Calculated properties

| compound | symmetry | case | functional | mean density of states in a window of roughly ±0.4 eV centred on EF [states/eV per atom] |
|---|---|---|---|---|
| moncheite (platinum ditelluride) | - | - | PBE+D3(BJ) | 0.382 |
| Mo2W3Ta2 | Fmm2 | - | WC | 0.517 |
| Ti3HfN4 | Cmmm | - | SCAN | 0.404 |
| NiLaSi | I4_1md | neutral Si-site vacancy (VSi), 30-site supercell | DFT-LDA | 0.814 |